Computed values

model structure 2 for the SiO2-on-Si(001) system, Si atom (bonded to 4 Si at 2.32 to 2.39 Å; 2.5 Å from the defect's centre; 1.4 Å into the Si from the interface) at an O vacancy with added H (charge 0; spin moment 1 μB; 1.1 Å into the Si from the interface) in a stack
functional: PBEsol ΔSCF on HSE06 geometries
remark: atoms' shifts narrowly missed their lab check; one small model of the interface; the mean of any spin-split line; the passivant doesn't stay bonded at the defect; the frozen core made Si's shifts 12% too large in test molecules
defect-induced shift in the Si 2p binding energy of the same atom: -0.76 eV